Calculated properties

At the mBEEF level, trigonal Zn2Rh3Sb (space group P-3m1) (-1.6% uniaxial strain along [11-20]) shows an electronic DOS in a window of about ±0.2 eV centered on the Fermi energy of 0.392 states/eV per atom. At the r²SCAN level, rhombohedral GaZnAg2Y4 (space group R-3m) shows an electronic DOS in a window of about ±0.2 eV centered on the Fermi energy of 0.643 states/eV per atom. According to r²SCAN, tetragonal Fe4CoPd (space group P4/mmm) has an electronic DOS in a window of about ±0.2 eV centered on the Fermi energy of 0.678 states/eV per atom, a spin polarization P close to the Fermi level of -65.58 % and a largest atomic spin magnetic moment of 3.001 μ_B. According to vdW-DF2, tetragonal Ga4CuNi5 (space group P4/mmm) has an electronic DOS in a window of about ±0.2 eV centered on the Fermi energy of 0.470 states/eV per atom. According to HSE, tetragonal Rh6CrLu (space group P4/mmm) has an electronic DOS in a window of about ±0.2 eV centered on the Fermi energy of 0.465 states/eV per atom, a G_Hill of 130.5 GPa, an E_VRH of 329.5 GPa, an elastic stiffness coefficient c11 of 370.6 GPa, an elastic stiffness coefficient c12 of 173.3 GPa and an elastic stiffness coefficient c13 of 160.3 GPa. At the GGA-PBEsol level, Hf2Rh2GaAl (space group P-6m2) shows an electronic DOS in a window of about ±0.2 eV centered on the Fermi energy of 0.646 states/eV per atom, a G_Hill of 49.59 GPa, an E_VRH of 134.8 GPa, an elastic stiffness coefficient c11 of 294.1 GPa, an elastic stiffness coefficient c12 of 147.6 GPa and an elastic stiffness coefficient c13 of 119.6 GPa. According to LDA, NaCl-type YTe has an electronic DOS in a window of about ±0.2 eV centered on the Fermi energy of 0.543 states/eV per atom and an average electron speed at the Fermi level of 8.180 10⁵ m/s. According to PBEsol+SOC, trigonal Cu7Ag2 (space group P-31m) has an electronic DOS in a window of about ±0.2 eV centered on the Fermi energy of 0.288 states/eV per atom. At the r²SCAN level, tetragonal Mn2Ni5Cu (space group I4/mmm) shows an electronic DOS in a window of about ±0.2 eV centered on the Fermi energy of 0.627 states/eV per atom, a spin polarization P close to the Fermi level of -47.25 % and a largest atomic spin magnetic moment of 3.664 μ_B. According to vdW-DF-C09, cubic MnMo2Ti (space group F-43m) has an electronic DOS in a window of about ±0.2 eV centered on the Fermi energy of 0.700 states/eV per atom and an average electron speed at the Fermi level of 4.173 10⁵ m/s. According to HISS, cubic InRu4Ti (space group F-43m) has an electronic DOS in a window of about ±0.2 eV centered on the Fermi energy of 0.578 states/eV per atom. At the rSCAN level, rhombohedral HgNa (space group R-3m) shows an electronic DOS in a window of about ±0.2 eV centered on the Fermi energy of 0.415 states/eV per atom and an average electron speed at the Fermi level of 9.609 10⁵ m/s. According to MS1, layered perovskite Sr2RuO4 (space group I4/mmm) (at 5 GPa) has an electronic DOS in a window of about ±0.2 eV centered on the Fermi energy of 0.475 states/eV per atom. According to r²SCAN, tetragonal IrRh8 (space group I4/mmm) (at 4 GPa) has an electronic DOS in a window of about ±0.2 eV centered on the Fermi energy of 1.169 states/eV per atom. At the optB88-vdW level, tetragonal Ag2BaAs2 (space group I4/mmm) (+1.6% uniaxial strain along [001], other dimensions held) shows an electronic DOS in a window of about ±0.2 eV centered on the Fermi energy of 0.410 states/eV per atom, a strain energy of 1.500 meV per atom and a longitudinal stress in uniaxial tension (+) or compression (−) of 1.283 GPa. At the LDA level, delta′-Ti2N shows an electronic DOS in a window of about ±0.2 eV centered on the Fermi energy of 0.430 states/eV per atom. According to AM05, trigonal CTi2 (space group P-3m1) (on the lattice of CV2) has an electronic DOS in a window of about ±0.2 eV centered on the Fermi energy of 0.565 states/eV per atom and an average electron speed at the Fermi level of 2.998 10⁵ m/s. At the GGA-PBEsol level, rhombohedral Ni2Pd3Co2 (space group R3m) shows an electronic DOS in a window of about ±0.2 eV centered on the Fermi energy of 1.223 states/eV per atom, a spin polarization P close to the Fermi level of -70.74 % and a largest atomic spin magnetic moment of 1.977 μ_B. At the WC level, orthorhombic GaAlCuY (space group Cmc21) shows an electronic DOS in a window of about ±0.2 eV centered on the Fermi energy of 0.418 states/eV per atom. According to MS-PBEl, InAl2NSb2 (space group Cm) has an electronic DOS in a window of about ±0.2 eV centered on the Fermi energy of 0.261 states/eV per atom. According to SCAN, tetragonal PdCo5 (space group P4/mmm) (+3% biaxial strain in the (110) plane) has an electronic DOS in a window of about ±0.2 eV centered on the Fermi energy of 0.687 states/eV per atom, a spin polarization P close to the Fermi level of -57.56 % and a largest atomic spin magnetic moment of 1.967 μ_B. At the r2SCAN+rVV10 level, tetragonal Zn2Ni5Cu (space group I4/mmm) (on the lattice of CuNi5Al2) shows an electronic DOS in a window of about ±0.2 eV centered on the Fermi energy of 0.766 states/eV per atom, a spin polarization P close to the Fermi level of -56.44 % and a largest atomic spin magnetic moment of 0.518 μ_B. At the LDA level, PdAg2Se (space group Cmcm) (-0.75% biaxial strain in the (001) plane) shows an electronic DOS in a window of about ±0.2 eV centered on the Fermi energy of 0.135 states/eV per atom. At the r²SCAN level, tetragonal Pd5Fe3 (space group P4/mmm) (-2.4% uniaxial strain along [100]) shows an electronic DOS in a window of about ±0.2 eV centered on the Fermi energy of 0.569 states/eV per atom, a spin polarization P close to the Fermi level of -53.39 % and a largest atomic spin magnetic moment of 3.236 μ_B. According to GGA-PBEsol, tetragonal FeRu2V5 (space group I4/mmm) (-1% uniaxial strain along [001]) has an electronic DOS in a window of about ±0.2 eV centered on the Fermi energy of 0.857 states/eV per atom, a strain energy of 1.566 meV per atom and a longitudinal stress in uniaxial tension (+) or compression (−) of -3.734 GPa. According to rVV10+SOC, trigonal Co3MnSc2 (space group P-3m1) has an electronic DOS in a window of about ±0.2 eV centered on the Fermi energy of 0.453 states/eV per atom, a largest atomic spin magnetic moment of 2.997 μ_B and a maximum absolute m_orb over all atomic sites of 0.038 μ_B. According to r2SCAN+SOC, tetragonal Mo5Nb3 (space group P4/mmm) has an electronic DOS in a window of about ±0.2 eV centered on the Fermi energy of 0.475 states/eV per atom. According to SOGGA, cubic PdHf3 (space group Pm-3n) has an electronic DOS in a window of about ±0.2 eV centered on the Fermi energy of 1.143 states/eV per atom. According to HSE06+D3(BJ), trigonal WNb2S2Se4 (space group P3m1) has an electronic DOS in a window of about ±0.2 eV centered on the Fermi energy of 0.384 states/eV per atom. At the LDA level, NiGe (space group P63/mmc) shows an electronic DOS in a window of about ±0.2 eV centered on the Fermi energy of 0.482 states/eV per atom and an average electron speed at the Fermi level of 6.747 10⁵ m/s. According to AM05, tetragonal AgHfGe2 (space group P4/nmm) has an electronic DOS in a window of about ±0.2 eV centered on the Fermi energy of 0.386 states/eV per atom. According to r²SCAN, tetragonal Au8Ni (space group I4/mmm) (+2% uniaxial strain along [100]) has an electronic DOS in a window of about ±0.2 eV centered on the Fermi energy of 0.373 states/eV per atom, a strain energy of 1.126 meV per atom and a longitudinal stress in uniaxial tension (+) or compression (−) of 0.907 GPa.